First-principles data

a-InGaZnO$_{4}$ (low density, 4.75 g/cc), Ga atom (bonded to 4 O; to 5 O without the defect; 2.20 Å from the defect) at an O vacancy holding one H (charge +1; as H on metal; the missing O was bonded to 1 In, 2 Ga and 1 Zn; nearest metals Ga at 1.9 Å, Ga at 2.2 Å, In at 2.3 Å, Zn at 2.5 Å and Ga at 3.0 Å) by HSE06 on r²SCAN geometries (remark: such values missed their lab check; a learned potential made the glass) -> nuclear quadrupole coupling constant C_Q of ⁷¹Ga -28.1 MHz